HSE06 (relaxed in HSE06) predicts that an O2_i molecule in a-In-Ga-Zn-O at an In:Ga:Zn atomic ratio of 2:3:1 (at a site beside a void where it rests at charge 0 as a triplet O2 molecule, with O bonded to no metal, and O bonded to no metal, Fermi level at the conduction band minimum, against O2 gas) (remark: a learned potential made the glass; not checked against measurements, and a related check on crystals missed; without dispersion; one site in one model; includes a lasting rearrangement of the glass) has a formation energy in charge state -2 of -0.60 eV.
r2SCAN+rVV10 gives single Ag adatom on a free-standing pristine 1H-WS2 monolayer (at the transition state for passing through) a ΔE_def(sheet) of 8.39 eV.
r2SCAN+rVV10 gives Ge2H6 adsorbed on bare Si0.5Ge0.5(100) in the p(2×2) buckled-dimer reconstruction (1.22 nm² cell) (remark: one random arrangement of the alloy) a closest H···Si contact, H of the molecule to Si of the surface of 1.75 Å and a max. Δd/d0 of the molecule's Ge-H bonds on adsorption of 7 %.
transition-state theory on optB88-vdW//r2SCAN+rVV10 predicts that MoO2Cl2 adsorbed on a full inhibitor layer of (dimethylamino)trimethylsilane (bound by SiMe3(NMe2) → SiC5H14N* + ½ H2; 2.0 per nm²), less one molecule per cell, on clean Mo(110) (1.54 nm² cell) (remark: not checked against measurements; with estimated vibrations) has an Arrhenius activation energy for molecular desorption (400 °C) of 4.95 eV, a log10(k_des/s⁻¹) for molecular desorption at 250 °C of -29.6, a log10(k_des/s⁻¹) for molecular desorption at 400 °C of -18.9 and a log10(k_des/s⁻¹) for molecular desorption at 550 °C of -12.2.
r2SCAN+rVV10 gives Er-doped polar orthorhombic ZrO2 (Pca2₁) with Er on 6.25% of cation sites and charge-compensating vacancies on 1.56% of O sites ((111) film at -2% biaxial strain, one quasi-random Zr30Er2O63 cell, single domain, axis 1 the long one and 3 along the polarization as counted from fluorite) a frozen-ion piezoelectric stress coefficient e33 of 0.62 C/m², an internal-strain contribution to the piezoelectric constant e33 of -2.66 C/m² and an elastic stiffness coefficient C33, clamped-ion contribution of 438 GPa.
r2SCAN predicts that P substituting for Al at the coincidence interface of Al-terminated θ-CuAl2(001) with TiN(001) (one solute atom per 0.72 nm², matched at 1:4 surface cells, rotated by 0°, TiN strained by 0.3% and 0.3%) (remark: not checked against measurements; an idealized interface, with no sites tried inside the TiN) has an E_seg^surf for solute left on TiN after separation (reference: substitutional site in bulk CuAl2, negative if bound) of 0.18 eV.
harmonic transition-state theory on optB88-vdW//rev-vdW-DF2 gives the surface reaction cyclo[CH(SiCl3)CHCHCHCH](ads) → cyclo[CH(SiCl2)CHCHCHCH](ads) + Cl(ads) on ScSi(010) with Sc/Si termination (cell with c < a < b) (remark: the same calculation in rev-vdW-DF2 missed its lab check on barriers; the program warned about an electronic state) a log10 of the reverse rate constant in s⁻¹ at 300 °C, per site at unit coverages of -11.4.
r2SCAN+rVV10 predicts that Zr(NMe2)4 adsorbed on fluorinated wurtzite ZnO(10-10), with 11.9 F per nm² (coverage 0.50 per nm², intact) (remark: not checked against measurements; the surface is metastable, as it has a lower form; a bond of the surface opens) has an E_slab+ads − E_slab − E_ads,free of -3.04 eV.
HSE06 on r2SCAN geometries gives an In atom (bonded to 6 O at 2.05 to 2.33 Å) in amorphous oxide with a metal composition of In:Ga:Zn = 1:1:2 (defect-free, quenched sample 4) (remark: such values missed their lab check, which had only other elements; a learned potential made the glass) a quadrupole coupling constant C_Q of ¹¹⁵In of -296 MHz.
TASK on r2SCAN geometries predicts that GaAs (F-43m) with Be on 3.12% of the Ga sites (6.9×10²⁰ cm⁻³) (periodic array of neutral dopants, at the undoped r2SCAN lattice, no spin-orbit coupling) (remark: the same calculation in HSE06 missed its lab check) has a calculated band gap change of the undoped host at the same hole concentration in a jellium background of 0.009 eV, a blue shift of the absorption edge of the undoped host at the same hole concentration in jellium of 0.429 eV, an optical effective mass of the undoped host with the same number of holes in a jellium background of 0.402 m₀ and a bare plasma frequency ωp of the pristine host at equal hole density in a uniform neutralising background of 1.54 eV.
rev-vdW-DF2 gives gaseous Zn4(C5H9O)4(Et)4 (C5H9O has SMILES [O-]C1CCCC1) (from the crystal with space group P21, 2 formula units per primitive cell) a permanent electric dipole moment (μ) of 0.65 D, a mean Zn–C bond distance of 1.963 Å and a mean Zn–O bond distance of 2.093 Å.
RPBE-D3//r2SCAN+rVV10 predicts that C2H4 adsorbed at the bare (0001) face of α-Al2O3 (coverage 0.73 per nm², intact) has an E_slab+ads − E_slab − E_ads,free of -0.76 eV.
B2GP-PLYP-D3(BJ)//ωB97X-D3(BJ) predicts that the gas-phase dissociative electron attachment e⁻ + POCl → PO⁻ + Cl (remark: not checked against measurements) has a 0 K thermochemical limit for the reaction of 2.60 eV.
rev-vdW-DF2 gives S in place of one Ti atom 1.0 Å below the Si-terminated C54-TiSi2(111) surface (axes a < b < c, S relaxes off the site) (remark: this method missed its lab check on pure metals; the clean surface is partly reconstructed; metastable, as the impurity lies lower away from the site) a substitution energy of S for Ti (S referenced to gas-phase H2S minus H2, Ti to solid Ti) of 1.31 eV and a segregation energy E_seg with respect to the same type of site at a depth of 4.7 Å (negative if this site is favoured) of -2.31 eV.
B3LYP-D4/C-PCM gives the aqueous cleavage of the In-P bond of In(OH)2(H2O)-PH2 (a cluster model of InP) by water (1 further explicit water, in pure water, hydrolysis) (remark: this method missed its lab check; the metal has fewer neighbors than in many solids, so may react far more easily than its film; the metal may hold too few waters; ωB97M-V's barriers on metals are below measured ones) a Gibbs free energy increase at 25 °C between the two points that define the ωB97M-V barrier of 84.5 kJ/mol.
RPA predicts that the Σ9 (221)[1-10] symmetric tilt grain boundary in diamond-cubic Si (remark: not checked against measurements; a coarse k-mesh) has a grain boundary formation energy of 0.255 J/m2.
HSE06 predicts that B substituting for W (BW) in monoclinic tungsten trioxide (space group P21/c, no. 14) (remark: this charge state isn't settled) has a closest boron–oxygen distance, charge state -3 of 1.37 Å and a displacement of B from the lattice site in charge state -3 of 1.11 Å.
optB88-vdW//rev-vdW-DF2 predicts that the reaction Ru(Me-amd)* → Ru* + Me-amd* on Ru(10-15) (Me-amd: N,N'-dimethylacetamidinate) (remark: this method puts whole depositions too far uphill) has a reaction energy with each species adsorbed separately of -0.17 eV.
rev-vdW-DF2//r2SCAN+rVV10 gives SiH2 adsorbed on α-cristobalite SiO2(101) with 4.9 single silanols per nm² (coverage 0.61 per nm², reacted: SiOH3 (with OH from the surface, on Si)) (remark: the same calculation in r2SCAN+rVV10 missed its lab check; other products may be lower) a reactive chemisorption energy, gas-phase reference (negative = exothermic) of -2.39 eV.
ωB97M-V//r2SCAN+rVV10 predicts that the reaction butanal → butanal* (bound by its C and its O) on a-HfO2 with an OH site density of 6.7 sites/nm² (1.19 nm² cell) (remark: not checked against measurements; one patch of a glass that a learned potential made) has a ΔE, separated reactants → adsorbed products of -0.93 eV.
PBE0-D3(BJ)//ωB97X-D3(BJ) gives gaseous PtF4 (name: platinum tetrafluoride) (remark: not checked against measurements) an ionization energy without geometry relaxation of 12.64 eV, an ionization energy (adiabatic) of 12.46 eV, an EA_vert of 4.81 eV, an EA_ad of 5.07 eV and a vertical detachment energy of the anion of 5.32 eV.
r2SCAN+rVV10 predicts that a surface N atom (bonded to 3 Ga, and to C of the adsorbate; 0.1 Å above the adsorbate-free surface's top heavy atom) beside reacted InMe3 (split into CH3In (on Ga and N), CH3 (on N) and CH3 (on Ga)) on GaN(10-10) (clean surface) (coverage 1.01 per nm²) (remark: other products may be lower) has a length of the shortest nitrogen–gallium bond of 1.96 Å, a longest N–Ga bond length of 1.98 Å and a substrate–adsorbate bond distance d(N–C) of 1.48 Å.
ωB97M-V//r2SCAN+rVV10 predicts that the reaction Hf* + 4 F* + 2 Ga(NMe2)3(g) → Hf vacancy + HfF2(NMe2)2(g) + 2 GaF(NMe2)2(g) at a top Hf atom (originally bonded to 6 F) on HfF4 in the amorphous phase (1.39 nm² cell) (remark: r2SCAN+rVV10 missed its lab check on which materials etch; one site of one small amorphous model) has an overall reaction energy per removed atom of 3.91 eV.
optB88-vdW//rev-vdW-DF2 gives the reaction CF3CO* → CF2CO* + F* on Rh(211) (remark: the same calculation in rev-vdW-DF2 missed its lab check) a reaction barrier measured from the adsorbed reactant of 0.88 eV.